DFT results

Crystal; Space group; Theory; Result
potassium calcium lead antimonide K₂CaPbSb₂; Ibam; r2SCAN+rVV10; "mean net atomic charge of K from Bader analysis 0.77 e; mean net atomic charge of Ca from Bader analysis 1.35 e; mean net atomic charge of Pb from Bader analysis 0.16 e; mean net atomic charge of Sb from Bader analysis -1.52 e"
intermetallic Au₁₀Zn₆Ga; P3̄1m; DFT (r2SCAN); "interband part of Im ε(ω) at a photon energy of 0.5 eV 130; interband part of Im ε(ω) at a photon energy of 0.75 eV 65; interband part of Im ε(ω) at a photon energy of 1 eV 48; interband part of Im ε(ω) at a photon energy of 1.25 eV 28; interband part of Im ε(ω) at a photon energy of 1.5 eV 18; interband part of Im ε(ω) at a photon energy of 2 eV 14"
intermetallic Pd₄Pt₂Zn; C2/m; DFT (r2SCAN); stiffness coefficient c46 3.1 GPa
PbSe; P63mc; r2SCAN+rVV10; "number of 6s electrons per lead atom in filled states 1.9; mean energy of the filled lead 6s states measured from the valence band edge -7.85 eV; number of 6p electrons per lead atom in filled states 1.6; number of 4p electrons per selenium atom in filled states 4.6; mean energy of the filled selenium 4p states measured from the valence band edge -2.67 eV"
Ag2(HF)2(HF2)F2; C2/c; DFT (r2SCAN); calculated direct gap E_g^dir 0.34 eV
cesium silver niobium selenide Cs₂AgNbSe₄; Fddd; hybrid DFT (HSE06); calculated energy band gap 2.7 eV
cobalt niobate; C2/m; r2SCAN+U; E(VB) − E(VB−1) in the spin channel of the valence-band maximum 0.10 eV
ordered CdGe₀.₅Si₀.₅As₂; I4̄; r2SCAN+rVV10; "elastic shear modulus 32.5 GPa; E 84.0 GPa; Poisson ratio (ν) 0.29; volumetric mass density 5.34 g cm⁻³; K 67.2 GPa; Ranganathan–Ostoja-Starzewski anisotropy index 0.75"